{"formula": "U2BiN2 (101)", "sg": "I4/mmm", "case": "11.0 Å film", "xc": "r2SCAN meta-GGA", "magnetic moment per atom [μ_B/atom]": 0.7}
{"formula": "Co4Ni3 (110)", "sg": "Immm", "case": "4.0 Å film", "xc": "DFT (PBEsol)", "magnetic moment per atom [μ_B/atom]": 1.3}
{"formula": "LiVF4 (100)", "sg": "Cmmm", "case": "9.6 Å film", "xc": "DFT (PBEsol)", "magnetic moment per atom [μ_B/atom]": 0.3}
{"formula": "Li3PrSb2", "sg": "P-3m1", "case": "(10-10) surface, 3.9 Å film", "xc": "MGGAC", "magnetic moment per atom [μ_B/atom]": 0.3}